Task: estimate the DFT-r2SCAN result for trigonal Sr<sub>10</sub>(PO<sub>4</sub>)<sub>6</sub>S (No. 147) (at 300 K).
Answer: anharmonic phonon linewidth as a percentage of phonon frequency (weighted by heat capacity) 3.6

Q: What does r2SCAN with spin–orbit coupling give for monoclinic FeVSe<sub>4</sub> (No. 8)?
A: The anisotropy constant K is 0.17 MJ/m³ and the magnetic anisotropy energy (MAE) is 0.062 meV per magnetic atom.

Q: What does DFT-r2SCAN give for monoclinic Ag<sub>2</sub>Au<sub>4</sub>Zn<sub>5</sub> (No. 10)?
A: The η<sub>Q</sub>(Ag) is 0.49.

Task: estimate the DD-RSH-CAM result for an aluminum interstitial in AlAs.
Answer: transition level (3+/1+) above E<sub>v</sub> 0.99 eV and transition level (3+/1+) below E<sub>c</sub> 1.26 eV

Task: estimate the DFT-r2SCAN result for rhombohedral Cs<sub>2</sub>Cd<sub>3</sub>ScF<sub>12</sub> (No. 166).
Answer: Curie temperature (Tc) 29 K and energy span of the magnon dispersion 1340 meV

Q: What does r2SCAN with HSE06 band edges give for aluminum on the titanium site in monoclinic TiSn<sub>9</sub>O<sub>20</sub> (No. 12) (in the growth that favours it most) (remark: further charges may be stable)?
A: The defect formation energy with E<sub>F</sub> halfway between the VBM and CBM is 1.11 eV.

Task: estimate the r2SCAN+rVV10 shifted to the HSE06 gap result for orthorhombic Cr<sub>2</sub>SeSBr<sub>2</sub> (No. 25).
Answer: energy at which direct absorption first reaches 10 per micrometre 1.78 eV

Task: estimate the r2SCAN with HSE06 band edges result for titanium on the aluminum site in orthorhombic BaAl<sub>4</sub>O<sub>7</sub> (No. 31) (site 4b at 0.12 0.68 0.48, in the growth that favours it most).
Answer: energy of formation for net charge 0 with the electron chemical potential at the VBM 1.28 eV

Task: estimate the r2SCAN+rVV10 result for orthorhombic Ba<sub>5</sub>Sb<sub>2</sub>P (No. 62).
Answer: n(P 3p) per atom summed over filled states 4.9 and centre of gravity of the occupied P 3p states with respect to the top of the valence band -2.08 eV

Task: estimate the r2SCAN with spin–orbit coupling result for LaMn2P2 (I4/mmm).
Answer: anisotropy constant K 0.24 MJ/m³ and magnetic anisotropy energy (MAE) 0.069 meV per magnetic atom

Task: estimate the DFT-HSE06 result for ThCr2Si2-type RbCo<sub>2</sub>Se<sub>2</sub>.
Answer: calculated E<sub>g</sub>^dir 1.30 eV

Q: What does r2SCAN+rVV10 give for Ti<sub>2</sub>AlN (0001) on MgSc<sub>2</sub>S<sub>4</sub> (100)?
A: The shortest interfacial contact distance is 2.44 Å and the interface dipole Δ is 0.95 eV.

Q: What does DFT-r2SCAN give for the 189Os Mössbauer spectrum of CsRuOsO6 (Imma)?
A: The quadrupolar coupling constant at the Os nucleus is -11.22 mm/s, the V<sub>zz</sub> at the Os nucleus is -15.7 ×10²¹ V/m² and the η<sub>Q</sub>(Os) is 0.84.

Q: What does DFT-r2SCAN give for hexagonal ScAuZn (No. 187)?
A: The Au quadrupolar coupling constant C<sub>Q</sub> (absolute value) is 485 MHz and the highest-frequency Au NQR line is 242 MHz.

Q: What does DFT-r2SCAN give for the 193Ir Mössbauer spectrum of V12Rh3Ir (Pmmm)?
A: The Ir quadrupole splitting is -0.02 mm/s, the V<sub>zz</sub> at the Ir nucleus is -0.11 ×10²¹ V/m² and the η<sub>Q</sub>(Ir) is 0.59.

Task: estimate the r2SCAN+rVV10 result for Ba2Cu2Si (R-3m).
Answer: electronic density of states at the Fermi level N(E<sub>F</sub>) 0.29 per eV per atom

Q: What does DFT-r2SCAN give for orthorhombic Pd<sub>8</sub>PtSb<sub>2</sub> (No. 71)?
A: The V<sub>zz</sub> at the Pt nucleus is -2.17 ×10²¹ V/m² and the η<sub>Q</sub>(Pt) is 0.69.

Task: estimate the r2SCAN+rVV10 result for the 197Au Mössbauer parameters of orthorhombic CuAuAl<sub>2</sub>Te<sub>4</sub> (No. 31).
Answer: Au quadrupole splitting -0.93 mm/s, V<sub>zz</sub> at the Au nucleus -8.13 ×10²¹ V/m² and η<sub>Q</sub>(Au) 0.70

Task: estimate the r2SCAN+rVV10 shifted to the HSE06 gap result for tetragonal Rb<sub>4</sub>Ru<sub>2</sub>OCl<sub>10</sub> (No. 139).
Answer: coefficient of direct absorption for 589 nm light 50 per μm and η<sub>max</sub> of an ideal 0.5 μm thick solar cell (direct transitions only) 18.4 %

Q: What does r2SCAN+rVV10 give for monoclinic HgGa<sub>2</sub>Br<sub>8</sub> (No. 12)?
A: The V<sub>zz</sub> at the Hg nucleus is 9.20 ×10²¹ V/m², the η<sub>Q</sub>(Hg) is 0.62, the Hg quadrupolar coupling constant C<sub>Q</sub> (absolute value) is 86.1 MHz and the highest-frequency Hg NQR line is 45.8 MHz.

Q: What does DFT-r2SCAN give for monoclinic BiInO<sub>4</sub>(111) surface (No. 13) (terminated by O over O)?
A: The outward displacement of the outermost O atoms relative to the slab centre is 1.29 Å.

Task: estimate the r2SCAN with HSE06 band edges result for As on W's site in NaW2O5(AsO4) (P212121) (site 4a at 0.11 0.11 0.65, in the growth that favours it most) (remark: further charges may be stable).
Answer: energy of formation for net charge +2 with the electron chemical potential at the VBM -0.37 eV, energy of formation for net charge 0 with the electron chemical potential at the VBM 1.99 eV and energy of formation for net charge -1 with the electron chemical potential at the VBM 3.71 eV

Q: What does r2SCAN+rVV10 and r2SCAN give for AsS2 (C2)?
A: The electron polaron effective mass is 1.3 m0.

Task: estimate the DFT-r2SCAN result for monoclinic ordered Mg<sub>0.5</sub>Hg<sub>0.5</sub>SO<sub>4</sub> (No. 12).
Answer: V<sub>zz</sub> at the Hg nucleus -40.7 ×10²¹ V/m² and η<sub>Q</sub>(Hg) 0.32